Al2B3N5 in I-4m2, (100)-plane biaxial strain: -1%
functional: PET-MAD-S 1.6 (machine-learned potential)
E(ε) − E(0): 3.661 meV per atom
mean biaxial stress (tension positive): -7.850 GPa

Cd2Hg4STe5 in P3m1, +0.5% uniaxial strain along [1-100]
functional: r2SCAN
E(ε) − E(0): 0.060 meV per atom
uniaxial stress (+ tensile, − compressive): 0.142 GPa

Ti2CuGe in P4/mmm, (001)-plane biaxial strain: +1%
functional: PET-OMat-S (machine-learned potential)
E(ε) − E(0): 0.913 meV per atom
mean biaxial stress (tension positive): 0.886 GPa

Hf2TiS6 in P-3m1, (0001)-plane biaxial strain: -2%
functional: MACE-MPA-0+D3(BJ) (machine-learned potential)
E(ε) − E(0): 9.814 meV per atom
mean biaxial stress (tension positive): -3.970 GPa

TiO2 in Pna21, -1% uniaxial strain along [010]
functional: Buckingham (force field)
E(ε) − E(0): 0.122 meV per atom
uniaxial stress (+ tensile, − compressive): -0.144 GPa

Pb4Se2STe in Cm, +2% uniaxial strain along [001], other dimensions held
functional: PET-MAD-S 1.6 (machine-learned potential)
E(ε) − E(0): 2.666 meV per atom
uniaxial stress (+ tensile, − compressive): 1.185 GPa

In4As3Sb in R3m, (0001)-plane biaxial strain: -1.5%
functional: r2SCAN
E(ε) − E(0): 4.831 meV per atom
mean biaxial stress (tension positive): -1.748 GPa

tellurium disulfide (TeS2) in P-3m1, (0001)-plane biaxial strain: -1.5%
functional: PET-OMat-S+D3(BJ) (machine-learned potential)
E(ε) − E(0): 4.537 meV per atom
mean biaxial stress (tension positive): -2.039 GPa

wurtzite BP in P63mc, -1.6% uniaxial strain along [0001]
functional: LDA
E(ε) − E(0): 4.857 meV per atom
uniaxial stress (+ tensile, − compressive): -8.004 GPa

Be2PN3 in Cmc21, uniaxial strain ∥ [001]: +1.5%
functional: rMS-RPBEl
E(ε) − E(0): 2.716 meV per atom
uniaxial stress (+ tensile, − compressive): 7.771 GPa

BeHgZn2S4 in R3m, +1.5% axial strain along [1-100] at fixed cross-section
functional: r2SCAN
E(ε) − E(0): 1.514 meV per atom
uniaxial stress (+ tensile, − compressive): 1.615 GPa

BeAg2TiS4 in I-42m, -3% axial strain along [100] at fixed cross-section
functional: PET-OMat-S (machine-learned potential)
E(ε) − E(0): 4.865 meV per atom
uniaxial stress (+ tensile, − compressive): -2.569 GPa

MgMnPt2 in Pmmm, uniaxial strain ∥ [110]: +2.25%
functional: HSE06
remark: doubtful
E(ε) − E(0): 3.602 meV per atom

beta-barium hexafluorozirconate, biaxially strained by +3% in the (001) plane, cell otherwise fixed
functional: PET-OMat-S (machine-learned potential)
E(ε) − E(0): 13.64 meV per atom
mean biaxial stress (tension positive): 4.322 GPa

Al3PAs2 in I-4m2, (110)-plane biaxial strain: +0.8%
functional: GFN1-xTB (tight binding)
E(ε) − E(0): 0.727 meV per atom
mean biaxial stress (tension positive): 0.665 GPa

Ca3Al2Te6 in R3, -2% biaxial strain in the (0001) plane
functional: PBEsol
E(ε) − E(0): 4.838 meV per atom
mean biaxial stress (tension positive): -1.107 GPa